{"formula": "a shorted capacitor of wurtzite Al0.67Sc0.33N (0001) between Pt(111) electrodes", "case": "8 cation planes thick, ordered alloy with zigzag chains of the rarer cation, fcc Pt strained to fit the film, abrupt single-domain model, polarized from bottom to top, with one added N atom in the layer of cation plane 3 from the bottom, one per 55 Å², neutral cell, planes counted from the interface that the polarization points away from", "xc": "r2SCAN+rVV10", "remark": "not checked against measurements", "density of states at the Fermi level in cation plane 1 [per eV per cation]": 0.023, "density of states at the Fermi level in cation plane 2 [per eV per cation]": 0.046, "density of states at the Fermi level in cation plane 3 [per eV per cation]": 0.049, "density of states at the Fermi level in cation plane 4 [per eV per cation]": 0.030, "density of states at the Fermi level in cation plane 5 [per eV per cation]": 0.0017, "density of states at the Fermi level in cation plane 6 [per eV per cation]": 0.0017}
{"formula": "w-Al0.67Sc0.33N(0001) capacitor (Mo(110) electrodes, shorted, V = 0)", "case": "8 cation planes thick, ordered alloy with zigzag chains of the rarer cation, bcc Mo strained to fit the film, abrupt single-domain model, with Sc in place of all the outermost cations at its top interface, polarized away from the top interface, planes counted from the interface that the polarization points away from", "xc": "r2SCAN+rVV10", "remark": "not checked against measurements", "density of states at the Fermi level in cation plane 1 [per eV per cation]": 0.17, "density of states at the Fermi level in cation plane 2 [per eV per cation]": 0.036, "density of states at the Fermi level in cation plane 3 [per eV per cation]": 0.0045, "density of states at the Fermi level in cation plane 4 [per eV per cation]": 0.00079, "density of states at the Fermi level in cation plane 5 [per eV per cation]": 0.00041, "density of states at the Fermi level in cation plane 6 [per eV per cation]": 0.0014}
{"formula": "orthorhombic (Pca2_1) Hf0.5Zr0.5O2(001) ferroelectric capacitor with Mo(110) electrodes at zero bias", "case": "8 cation planes thick, ordered alloy, bcc Mo strained to fit the film, abrupt single-domain model, polarization counted from cubic fluorite, with W in place of the metal of the electrode's first plane at its top interface, polarized away from the top interface, planes counted from the interface that the polarization points away from", "xc": "r2SCAN+rVV10", "remark": "not checked against measurements", "density of states at the Fermi level in cation plane 1 [per eV per cation]": 0.092, "density of states at the Fermi level in cation plane 2 [per eV per cation]": 0.0062, "density of states at the Fermi level in cation plane 3 [per eV per cation]": 0.00030, "density of states at the Fermi level in cation plane 4 [per eV per cation]": 2.5e-05, "density of states at the Fermi level in cation plane 5 [per eV per cation]": 4.2e-05, "density of states at the Fermi level in cation plane 6 [per eV per cation]": 0.00060}
{"formula": "shorted thin-film capacitor of wurtzite-structured Al0.67Sc0.33N(0001) with Ti-terminated TiN(111) as top and bottom electrodes", "case": "8 cation planes thick, ordered alloy with zigzag chains of the rarer cation, rock-salt TiN strained to fit the film, single domain, with Si in place of all the outermost cations at its top interface, polarized toward the top interface, planes counted from the interface that the polarization points away from", "xc": "r2SCAN+rVV10", "remark": "not checked against measurements; the electrode is strained by up to 5.6%", "density of states at the Fermi level in cation plane 1 [per eV per cation]": 0.057, "density of states at the Fermi level in cation plane 2 [per eV per cation]": 0.0065, "density of states at the Fermi level in cation plane 3 [per eV per cation]": 0.00071, "density of states at the Fermi level in cation plane 4 [per eV per cation]": 8.7e-05, "density of states at the Fermi level in cation plane 5 [per eV per cation]": 9.4e-05, "density of states at the Fermi level in cation plane 6 [per eV per cation]": 0.00080}
{"formula": "orthorhombic (Pca2_1) Hf0.5Zr0.5O2(111) ferroelectric capacitor with Ru(0001) electrodes at zero bias", "case": "6 cation planes thick, ordered alloy, hcp Ru strained to fit the film, abrupt single-domain model, polarization counted from cubic fluorite, with Sc in place of all the outermost cations and 1/2 O removed for each outermost cation at its top interface, polarized away from the top interface, planes counted from the interface that the polarization points away from", "xc": "r2SCAN+rVV10", "remark": "not checked against measurements", "density of states at the Fermi level in cation plane 1 [per eV per cation]": 0.039, "density of states at the Fermi level in cation plane 2 [per eV per cation]": 0.0031, "density of states at the Fermi level in cation plane 3 [per eV per cation]": 0.00014, "density of states at the Fermi level in cation plane 4 [per eV per cation]": 0.00029, "density of states at the Fermi level in cation plane 5 [per eV per cation]": 0.0056, "density of states at the Fermi level in cation plane 6 [per eV per cation]": 0.11}
{"formula": "a shorted capacitor of polar (Pca21) HfO2 (001) between W(110) electrodes", "case": "8 cation planes thick, bcc W strained to fit the film, abrupt single-domain model, polarization counted from cubic fluorite, with 1/2 O removed and 1/2 N added for each outermost cation at its top interface, polarized toward the top interface, planes counted from the interface that the polarization points away from", "xc": "r2SCAN+rVV10", "remark": "not checked against measurements", "density of states at the Fermi level in cation plane 1 [per eV per cation]": 0.11, "density of states at the Fermi level in cation plane 2 [per eV per cation]": 0.0063, "density of states at the Fermi level in cation plane 3 [per eV per cation]": 0.00036, "density of states at the Fermi level in cation plane 4 [per eV per cation]": 3e-05, "density of states at the Fermi level in cation plane 5 [per eV per cation]": 6.8e-05, "density of states at the Fermi level in cation plane 6 [per eV per cation]": 0.0011}
{"formula": "orthorhombic (Pca2_1) ZrO2(001) ferroelectric capacitor with Pt(110) electrodes at zero bias", "case": "8 cation planes thick, fcc Pt strained to fit the film, abrupt single-domain model, polarization counted from cubic fluorite, polarized from bottom to top, with one O moved from the film's outermost layer into the electrode at the bottom interface, one per 80 Å², neutral cell, planes counted from the interface that the polarization points away from", "xc": "r2SCAN+rVV10", "remark": "not checked against measurements; the electrode is strained by up to 5.3%; an electrode reconstructed; the defect may be spread over several sites", "density of states at the Fermi level in cation plane 1 [per eV per cation]": 0.032, "density of states at the Fermi level in cation plane 2 [per eV per cation]": 0.0022, "density of states at the Fermi level in cation plane 3 [per eV per cation]": 0.00015, "density of states at the Fermi level in cation plane 4 [per eV per cation]": 1.2e-05, "density of states at the Fermi level in cation plane 5 [per eV per cation]": 1.7e-05, "density of states at the Fermi level in cation plane 6 [per eV per cation]": 0.00024}